Q: What does vdW-DF give for Mg2ZnHgSe4 (Cm) (+2% uniaxial strain along [100], other dimensions held)?
A: The calculated band gap is 1.20 eV.

Q: What does vdW-DF3-opt2 give for Rb<sub>4</sub>PtAs<sub>2</sub> (R-3m) (pressure: 6 GPa)?
A: The calculated band gap is 0.00 eV.

Task: estimate the PBEsol+DMFT result for Co<sub>6</sub>Li<sub>2</sub>CdSi<sub>3</sub> (Cmmm) (in the Co<sub>6</sub>Zn<sub>2</sub>CdSi<sub>3</sub> lattice).
Answer: calculated band gap 0.00 eV

Task: estimate the PBEsol result for Nb<sub>8</sub>Ni (Fmmm) (pressure: 4 GPa).
Answer: calculated band gap 0.00 eV

Q: What does B3PW91 give for SiNH<sub>6</sub>F (R3m) (pressure: 2 GPa)?
A: The calculated band gap is 7.01 eV.

Task: estimate the HSE06 result for RbAuF6 (R-3).
Answer: calculated band gap 4.57 eV

Task: estimate the HSEsol+SOC result for ReV2S6 (No. 8) (+1.5% strain along the [010] axis, no transverse cell relaxation).
Answer: calculated band gap 0.00 eV

Q: What does HSE06 give for NaGe<sub>6</sub> (Cmcm)?
A: The calculated band gap is 0.00 eV.

Q: What does HSEsol give for Cs<sub>2</sub>PdF<sub>3</sub>I (Amm2)?
A: The calculated band gap is 2.50 eV.

Task: estimate the PBEsol result for TaHf<sub>2</sub>Se<sub>6</sub> (C2/m).
Answer: calculated band gap 0.00 eV

Task: estimate the HSEsol result for Mo<sub>2</sub>ReSnS<sub>8</sub> (Amm2).
Answer: calculated band gap 0.00 eV

Q: What does PBEsol give for Au<sub>3</sub>Pd (I4/mmm)?
A: The calculated band gap is 0.00 eV.

Q: What does SCAN+rVV10 give for In<sub>2</sub>O<sub>3</sub> (C2/m) (pressure: 5 GPa)?
A: The calculated band gap is 1.21 eV.
In the lab, In2O3 (bixbyite) at ambient pressure shows a band gap of 2.7 eV (approximate, at zone centre, ARPES).

Task: estimate the OFR2 result for RbTe<sub>3</sub> (C2/m) (in the KTe<sub>3</sub> lattice).
Answer: calculated band gap 0.00 eV

Task: estimate the CAM-B3LYP+SOC result for SnHg<sub>3</sub>S<sub>4</sub> (P-43m) (+2% (001) biaxial strain).
Answer: calculated band gap 3.31 eV

Q: What does r²SCAN give for Cs<sub>2</sub>CaSnO<sub>4</sub> (P1)?
A: The calculated band gap is 2.61 eV.

Task: estimate the HSE03 result for D019 MoIr<sub>3</sub>.
Answer: calculated band gap 0.00 eV

Task: estimate the vdW-DF-cx result for AuAgBr<sub>5</sub> (C2/m) (+0.8% (100) biaxial strain).
Answer: calculated band gap 0.00 eV

Q: What does HISS give for Nb<sub>2</sub>Ga (I4/mmm)?
A: The calculated band gap is 0.00 eV.

Task: estimate the r2SCANh result for HgCd3Se2Te2 (R3m) (-3% biaxial strain in the (10-10) plane, other dimensions held).
Answer: calculated band gap 0.76 eV

Task: estimate the PBEsol result for a nanosheet of ordered AlSe<sub>0.5</sub>S<sub>0.5</sub>.
Answer: calculated band gap 2.00 eV

Q: What does LDA give for Ga8Se5S3 (P3m1) (+2% biaxial strain in the (0001) plane)?
A: The calculated band gap is 0.54 eV.

Q: What does PBE0 give for Hg<sub>3</sub>ZnS<sub>2</sub>Te<sub>2</sub> (P3m1) (remark: doubtful: the run may have ended in a false, metastable or unconverged electronic or spin state)?
A: The calculated band gap is 0.60 eV.

Q: What does r²SCAN give for C<sub>14</sub>H<sub>12</sub>F<sub>12</sub>I<sub>2</sub>N<sub>2</sub> (P-1)?
A: The calculated band gap is 4.22 eV.